Computed values

With DFT-r2SCAN, we obtain for an In atom (neighbours O at 2.02, 2.05, 2.08, 2.32 and 2.33 Å; nearest metal Ga at 3.13 Å; 5.38 Å from the defect) at an O vacancy (charge +1; the missing O was bonded to 1 Ga and 2 Zn; nearest metals Zn at 1.8 Å, Zn at 2.6 Å, Ga at 3.5 Å, Zn at 3.6 Å and Zn at 3.6 Å) in amorphous InGaZnO4 (remark: not checked against measurements; a learned potential made the glass; it may ionize in a larger cell; this method's Ga and In couplings were 30 to 70% too small in two measured radicals; the isotropic part lacks core polarization; this form is never the stable one in HSE06) an A_iso(¹¹⁵In) of 46.2 MHz, a ¹¹⁵In HFCC (smallest-magnitude principal component) of 45.6 MHz, a ¹¹⁵In hyperfine coupling tensor principal component (intermediate in magnitude) of 45.8 MHz and a ¹¹⁵In hyperfine coupling tensor principal component (largest in magnitude) of 47.2 MHz.